Computed values

| formula | theory | remark | adsorption energy from the free atom (negative if bound) [eV] |
|---|---|---|---|
| single Ta adatom on a MoTe2 monolayer | HSE06+D3(BJ)//r²SCAN+rVV10 | the same calculation in r2SCAN+rVV10 missed its lab check on metal adatoms; the adatom is metastable, as it's lower once it enters or rearranges the surface; the program warned about an electronic state | -2.532 |
| isolated Au atom adsorbed on the basal plane of single-layer 1T-HfSe2 | HSE06+D3(BJ)//r²SCAN+rVV10 | the same calculation in r2SCAN+rVV10 missed its lab check on metal adatoms; the program warned about an electronic state; may depend on the cell and k-mesh | -1.411 |